DFT results

## reaction HCOOH* + O* → HCOO* + OH* on the Ru(101̄5) surface
RPBE//rev-vdW-DF2 results
remark: not checked against measurements
reaction energy with each species adsorbed separately: -1.00 eV

## reaction Mo(CH2CHCH2)Cp(CO)* → MoCp(CO)* + CH2CHCH2* on Mo(111)
r²SCAN+rVV10//rev-vdW-DF2 results
remark: this method puts whole depositions too far uphill
reaction energy with each species adsorbed separately: -0.23 eV

## bare Rh(111) facet, reaction GeH4 → GeH3* + H* (dissociative adsorption), 0.99 nm² cell
RPBE//r²SCAN+rVV10 results
remark: not checked against measurements; its electronic state is in doubt; other bonds change too; r2SCAN+rVV10's magnetism here may be an artefact
energy of the product relative to the separated reactants: -2.59 eV

## the reaction Ta((CH3)3CNH2)(NH)* → Ta(NH)* + (CH3)3CNH2* on N-terminated ε-TaN(10-11)
optB88-vdW//rev-vdW-DF2 results
remark: this method puts whole depositions too far uphill
reaction energy with each species adsorbed separately: -0.26 eV

## clean AlN(101̄0), etch step HBr(g) → Br (on 1 Al) + H (on 1 N) (HBr splitting its H-Br bond, starting over Al and N), 0.93 nm² cell
r²SCAN+rVV10 results
remark: not checked against measurements
E(product) − E(separated reactants): -3.53 eV

## OH-terminated amorphous HfO₂ (6.7 OH nm⁻²), reaction [C4H9O3P]H* + Hf(MeCp)2Me(OMe) → [C4H9O3P]Hf(MeCp)2(OMe)* + CH4 (Hf(MeCp)2Me(OMe) = methoxo(methyl)bis(methylcyclopentadienyl)hafnium) at a full inhibitor layer of butylphosphonic acid (bound by BuPO3H2 + OH* → PC4H10O3* + H2O; 3.3 per nm²), less one molecule per cell,, 1.19 nm² cell
HSE06-D3(BJ)//r²SCAN+rVV10 results
remark: not checked against measurements; one patch of a glass that a learned potential made
adsorbed-product state energy with respect to the isolated reactants: -2.34 eV
ΔE, separated reactants → separated products: -2.13 eV

## otherwise clean Si(001)-2×1, with its top layer of Ge, reaction SiH2* → Si* + H2(g) (elimination from an adsorbed fragment; the group's H leaves with one of its own H atoms) bridging neighbouring atoms of two dimers in one row (Ge and Ge), 2.36 nm² cell
rev-vdW-DF2//r²SCAN+rVV10 results
remark: not checked against measurements; the reference surface relaxed to a lower form
overall reaction energy, products separated: 0.86 eV
energy change of reaction up to the adsorbed products: 0.84 eV
energy of desorption of the gaseous product: 0.02 eV

## amorphous InGaZnO₄ with a surface OH concentration of 6.9 per nm², reaction O-H* + O-SiMe2(NMe2)* → (O)2SiMe2* + HNMe2 (later ligand exchange; following O-H* + SiMe2(NMe2)2 → O-SiMe2(NMe2)* + HNMe2; the grafted Si is bonded to one O of the surface), 1.16 nm² cell
RPBE//r²SCAN+rVV10 results
remark: not checked against measurements; one patch of a glass that a learned potential made
energy change of reaction to the separated products at the most favorable site identified: -0.47 eV

## TiH(NH₂)(ads) → Ti(NH₂)(ads) + H(ads) on TiN(100) with mixed N/Ti termination
RPBE//rev-vdW-DF2 results
remark: this method puts whole depositions too far uphill
reaction energy with each species adsorbed separately: 1.31 eV

## the reaction Al(hfac)(CH3)* → Al(hfac)* + CH3* on Cu(111), hfac: hexafluoroacetylacetonate
rev-vdW-DF2 results
remark: this method puts whole depositions too far uphill
reaction energy with each species adsorbed separately: 0.69 eV

## H-terminated Si(100)-(2×1), one H per surface dimer atom, reaction AcOH → C2H4O2* (in which the surface's Si-Si bond parts; AcOH = acetic acid), 1.18 nm² cell
HSE06-D3(BJ)//r²SCAN+rVV10 results
remark: not checked against measurements
annealed-surface reaction energy, separated reactants to adsorbed products: -0.61 eV

## reaction ZrCpCl2* → ZrCl2* + (Cp)* on Si-terminated ZrSi2(021) (axes c < a < b)
optB88-vdW//rev-vdW-DF2 results
remark: this method puts whole depositions too far uphill
reaction energy with each species adsorbed separately: 1.12 eV

## reaction Co(tmeda)Cl* → CoCl* + tmeda* on Co/Si-terminated CoSi(100) precovered with 15.4 Si per nm², 1.56 nm² cell, tmeda: tetramethylethylenediamine
rev-vdW-DF2 results
remark: this method puts whole depositions too far uphill; the surface itself rearranges; an adsorbed state may be short-lived; the layer rearranges into a higher form than its reference, and a lower one may exist; the layer is metastable
reaction energy with each species adsorbed separately: 0.26 eV

## OH-terminated amorphous SiO₂ (4.1 OH nm⁻²), reaction O-H* + Ti(NMe2)4 → O-Ti(NMe2)3* + HNMe2 (Ti(NMe2)4 = tetrakis(dimethylamido)titanium) at a full inhibitor layer of acetic acid (bound by AcOH + OH* → C2H3O2* + H2O; 3.4 per nm²), less one molecule per cell,, 1.45 nm² cell
ωB97M-V//r²SCAN+rVV10 results
remark: not checked against measurements; one patch of a glass that a learned potential made; the slab has a lower form
adsorbed-product state energy with respect to the isolated reactants: -1.78 eV

## IrAl(110), Al/Ir-terminated: CCHCHC* → 2 CHC*
rev-vdW-DF2 results
remark: not checked against measurements
reaction energy with each species adsorbed separately: 0.66 eV

## the reaction Al(C2H5)2(Cp)* → Al(C2H5)(Cp)* + C2H5* on Al-terminated Al3Ti(110)
r²SCAN+rVV10//rev-vdW-DF2 results
remark: this method puts whole depositions too far uphill
reaction energy with each species adsorbed separately: -0.36 eV

## cleavage of iodine from surface-bound MoO₂I₂, with MoO₂I and I both staying adsorbed, on tetragonal MoSi₂(112) terminated by silicon
optB88-vdW//rev-vdW-DF2 results
remark: this method puts whole depositions too far uphill; the surface itself rearranges
reaction energy with each species adsorbed separately: -1.01 eV

## clean (010) surface of orthorhombic NiSi (Pnma setting with b < a and b < c), etch step CCl4(g) → CCl2 (on 2 Ni) + 2 Cl (each on 1 Si), where the CCl2 is held only through its Cl, with no bond from its C to the surface (CCl4 breaking its C-Cl bond), 1.13 nm² cell
RPBE//r²SCAN+rVV10 results
remark: not checked against measurements; a far lower form of the product probably exists; a structure isn't fully relaxed; the surface is metastable, as it has a lower form
E(product) − E(separated reactants): -0.85 eV

## CCHCHCHC* → CHCHCHC* + C* on Al-terminated γ-TiAl(110)
r²SCAN+rVV10//rev-vdW-DF2 results
remark: not checked against measurements; the slab's lower magnetic state isn't used
reaction energy with each species adsorbed separately: 0.09 eV

## the reaction SiBrCl2* → SiBrCl* + Cl* on Si-terminated Mo3Si(110)
r²SCAN+rVV10//rev-vdW-DF2 results
remark: not checked against measurements
reaction energy with each species adsorbed separately: 0.10 eV

## dissociation of adsorbed C₂H₅ into adsorbed C₂H₄ and an adsorbed H atom on Si-terminated IrSi(011) (axes b < a < c)
RPBE//rev-vdW-DF2 results
remark: not checked against measurements
reaction energy with each species adsorbed separately: 0.73 eV

## CNH₂(ads) → CNH(ads) + H(ads) on CoAl(110) with mixed Al/Co termination
r²SCAN+rVV10//rev-vdW-DF2 results
remark: not checked against measurements; the slab's lower magnetic state isn't used
reaction energy with each species adsorbed separately: -0.11 eV

## amorphous Si3N4 with 4.3 NH2 and 4.3 NH per nm², reaction RuCpEt(CO)2 → Ru(C5H5)Et(CO)* + CO (RuCpEt(CO)2 = dicarbonyl(cyclopentadienyl)(ethyl)ruthenium) at a full inhibitor layer of acetic acid (bound by AcOH + NH2* → C2H3O2* + NH3; 4.3 per nm²), less one molecule per cell,, 1.16 nm² cell
ωB97M-V//r²SCAN+rVV10 results
remark: not checked against measurements; its edge-sharing tetrahedra may be unusually reactive; one patch of a glass that a learned potential made; the separated products may be too high; the slab has a lower form
ΔE, separated reactants → separated products: 0.62 eV

## reaction CH₃NCH₂(a) → CH₃NCH(a) + H(a) on δ-Ni₂Si(100), Ni termination, b < a < c axis convention
r²SCAN+rVV10//rev-vdW-DF2 results
remark: not checked against measurements
reaction energy with each species adsorbed separately: -0.08 eV

## elementary step SiF₃* + * → SiF₂* + F* on Ir(211)
RPBE//rev-vdW-DF2 results
remark: not checked against measurements
reaction energy with each species adsorbed separately: 0.51 eV

## the reaction SiI2OC(CH3)(CHC(CH3)(O))* → SiIOC(CH3)(CHC(CH3)(O))* + I* on Si-terminated PtSi(011) (axes b < a < c)
optB88-vdW//rev-vdW-DF2 results
remark: not checked against measurements
reaction energy with each species adsorbed separately: -0.39 eV

## RhF* → Rh* + F* step on the mixed Al–Rh-terminated RhAl(110) slab
r²SCAN+rVV10//rev-vdW-DF2 results
remark: this method puts whole depositions too far uphill
reaction energy with each species adsorbed separately: -0.56 eV

## cleavage of chlorine from surface-bound SiCl₂I₂, with SiClI₂ and Cl both staying adsorbed, on CoSi₂(111) terminated by silicon
rev-vdW-DF2 results
remark: not checked against measurements
reaction energy with each species adsorbed separately: -0.97 eV

## H-covered Ge(001)-2×1, reaction SiHSiH3(g) + H* → SiH2(SiH3)* (insertion in a surface bond) at a surface Ge atom, 2.56 nm² cell
rev-vdW-DF2//r²SCAN+rVV10 results
remark: not checked against measurements; a structure isn't fully relaxed
energy of the product relative to the separated reactants: -2.91 eV

## cleavage of bromine from surface-bound SiBr₂I₂, with SiBrI₂ and Br both staying adsorbed, on NbSi₂(101̄2) terminated by silicon
rev-vdW-DF2 results
remark: not checked against measurements
reaction energy with each species adsorbed separately: -1.57 eV

## OH-terminated amorphous TiO₂ (4.1 OH nm⁻²), reaction O-[C3H9Si]* + MoCl5 → O-MoCl4* + [C3H9Si]Cl at a full inhibitor layer of (dimethylamino)trimethylsilane (bound by SiMe3(NMe2) + H* → SiC3H9* + C2H7N; 3.4 per nm²), less one molecule per cell,, 1.46 nm² cell
r²SCAN+rVV10 results
remark: not checked against measurements; one patch of a glass that a learned potential made; the separated products may be too high
ΔE, separated reactants → separated products: -1.22 eV

## the reaction MoO(HCl)(NH2)* → MoO(NH2)* + HCl* on Mo/N-terminated β-Mo2N(001)
r²SCAN+rVV10//rev-vdW-DF2 results
remark: this method puts whole depositions too far uphill
reaction energy with each species adsorbed separately: -0.89 eV